At the HSEsol level, Hf_Zr in Mg2ZrPt3 (space group P4/mmm) (1 in 4) shows a density of states within about 0.4 eV of the Fermi energy of 0.389 states/eV per atom. According to r2SCAN+rVV10, vanadium incorporated on the Hf sublattice in Hf2Co6B (space group P4/mmm) (1 in 8) (remark: doubtful) has a density of states within about 0.4 eV of the Fermi energy of 0.480 states/eV per atom, a near-EF spin polarization of -68.29 %, a total spin moment ms of the cell of 10.92 μB and a highest spin magnetic moment among all atomic sites of 1.206 μB. At the r2SCAN+rVV10 level, TiCoAgAl (space group P4mm) shows a density of states within about 0.4 eV of the Fermi energy of 0.835 states/eV per atom. According to r2SCAN, neutral Al_Ni in ScNi2Al3 (space group P63/mmc) (48-atom cell) has a density of states within about 0.4 eV of the Fermi energy of 0.396 states/eV per atom.